With GGA-PBEsol, we obtain for the (110) face of Zr$_{2}$N$_{2}$O (C2/m, #12) (slab thickness = 11.7 Å) an electron affinity of 3.5 eV. Calculations on the (11-20) face of AlSiCN (P3m1, #156) (slab thickness = 7.7 Å) with WC yield an electron affinity of 3.3 eV. With GGA-PBEsol, we obtain for a thin (010)-oriented layer of Cd$_{2}$HgTe$_{3}$ (~14 Å slab cut parallel to {110} of the cubic parent structure, with S occupying the outermost Te sites) an electron affinity of 4.7 eV. Calculations on the (001) face of powellite (calcium molybdenum oxide) (slab thickness = 11.3 Å) with r2SCAN meta-GGA yield an electron affinity of 4.0 eV. Calculations on the (110) face of Tl$_{2}$Pb$_{2}$Se$_{3}$ (C2/m, #12) (slab thickness = 12.4 Å) with r²SCAN+SOC yield an electron affinity of 3.6 eV. Calculations on the (100) face of Na$_{2}$AgCl$_{3}$ (I4/mmm, #139) (slab thickness = 7.8 Å) with GGA-PBEsol yield an electron affinity of 2.8 eV. Calculations on a two-dimensional crystal of Pb$_{2}$GeBr$_{6}$ (P-31m, #162) (1-layer slab) with SG4 yield an electron affinity of 4.0 eV. Calculations on the (11-20) surface of CaAgF3 (R3c) (11.9 Å film) with HISS yield an electron affinity of 2.7 eV. With DFT-LDA, we obtain for the (100) face of MgAl$_{2}$GeN$_{4}$ (I-42m, #121) (slab thickness = 9.0 Å) an electron affinity of 6.2 eV. Calculations on the (100) face of Sr$_{2}$HfSnO$_{6}$ (I4/m, #87) (slab thickness = 11.4 Å) with DFT-LDA yield an electron affinity of 3.5 eV. With HSEsol, we obtain for the (001) surface of Ca2WO5 (C2) (21.5 Å film) an electron affinity of 1.3 eV. Calculations on a two-dimensional crystal of ScSbSe$_{2}$Te (Cm, #8) (2 layers thick) with HSE06+D3 (remark: doubtful) yield an electron affinity of 3.6 eV. Calculations on the (11-20) face of CsTlO$_{2}$ (R-3m, #166) (slab thickness = 3.5 Å) with WC yield an electron affinity of 2.6 eV. With MS-PBEl, we obtain for the (0001) face of trimagnesium dibismuthide (R-3c, #167) (slab thickness = 11.5 Å) an electron affinity of 4.4 eV. Calculations on the (100) surface of Zn6S5Te (C2) (5.8 Å film) with GGA-PBEsol yield an electron affinity of 3.7 eV. Calculations on a two-dimensional crystal of thorium nitride iodide (P4/nmm, #129) (2 layers thick) with HSE06+D3(BJ) yield an electron affinity of 2.8 eV. With HSE06 hybrid DFT, we obtain for the (010) face of barium metatitanate (C2/c, #15) (slab thickness = 10.8 Å) an electron affinity of 1.4 eV. In experiments on BaTiO3 (P4mm), the electron affinity is 3.82 eV. With DFT-LDA, we obtain for the (001) surface of Rb3Cd2Cl7 (I4/mmm) (13.1 Å film) an electron affinity of 3.6 eV. With r²SCAN+rVV10+SOC, we obtain for the (110) face of K$_{2}$LiGaAs$_{2}$ (Cmce, #64) (slab thickness = 14.4 Å) an electron affinity of 2.3 eV. With r²SCAN+D3(BJ), we obtain for a two-dimensional crystal of 4H-plumbous iodide (2 layers thick) an electron affinity of 3.7 eV. Calculations on a two-dimensional crystal of Mg$_{2}$CoBr$_{6}$ (P-31m, #162) (1-layer slab) with BEEF-vdW yield an electron affinity of 6.0 eV. Calculations on the (11-20) surface of TlGeSbBr6 (P312) (10.7 Å film) with N12 yield an electron affinity of 3.8 eV. Calculations on Ga incorporated on the B sublattice (Ga$_\text{B}$) in a sheet of boron monoselenide (1-in-32 replacement) with HISS yield an electron affinity of 2.4 eV. Calculations on the (001) face of Hf$_{2}$TiO$_{6}$ (P4$_{2}$/mnm, #136) (slab thickness = 9.4 Å) with GGA-PBEsol yield an electron affinity of 2.4 eV. With HISS, we obtain for the (010) face of BaScAuS$_{3}$ (P2$_{1}$/m, #11) (slab thickness = 3.9 Å) an electron affinity of 2.2 eV. Calculations on the (100) surface of RbAgO2 (C2/c) (16.3 Å film) with MS-B86bl yield an electron affinity of 3.8 eV. Calculations on the (10-11) face of Ac$_{2}$S$_{2}$Te (P-3m1, #164) (slab thickness = 11.1 Å) with rev-vdW-DF2 yield an electron affinity of 2.3 eV. With DFT-LDA, we obtain for the (100) face of In$_{2}$GaAl$_{2}$As$_{5}$ (C2, #5) (slab thickness = 18.5 Å) an electron affinity of 3.8 eV. With r2SCAN meta-GGA, we obtain for the (001) face of pyroxene-type iron metagermanate (slab thickness = 10.0 Å) an electron affinity of 4.5 eV. Calculations on the (100) face of Be$_{2}$SnSiP$_{4}$ (I-4, #82) (slab thickness = 5.2 Å) with HISS yield an electron affinity of 4.5 eV. With r²SCAN+rVV10, we obtain for the neutral Se vacancy (V$_\text{Se}$) (next to 2 Hf and 1 Sn) in a sheet of HfSn$_{2}$S$_{2}$Se$_{4}$ (27-atom simulation cell) an electron affinity of 5.3 eV. Calculations on the (010) face of Cs$_{2}$SrZn$_{2}$Se$_{4}$ (C2/m, #12) (slab thickness = 6.3 Å) with GGA-PBEsol yield an electron affinity of 2.8 eV.